Calculations on I41/amd TiO2 (anatase) as a freestanding (101) slab 6 cation layers thick (2×1 cell, bare, doped with 1 Mg for Ti and 1 O vacancy per 39 Å² cell, dopants in the middle layers) with r²SCAN+rVV10 (remark: not checked against measurements) yield an avg. effective CN of Mg of 5.0, an average Mg–ligand distance in the first coordination shell of 2.021 Å, an average Bader charge on the magnesium atoms of 1.70 e, a shortest Mg–vacancy distance d(Mg–V_O) of 3.79 Å and an average change in bond vectors far from the dopants of 0.01 Å.